At the DFT-r2SCAN level, Li diffusion by exchange with a vacancy in nickel monoaluminide (NiAl) [Pm-3m, no. 221] (substituting for Al, as a complex with a vacant Al site) (remark: not checked against measurements) shows a solute–vacancy binding energy (positive = attractive) of 0.03 eV.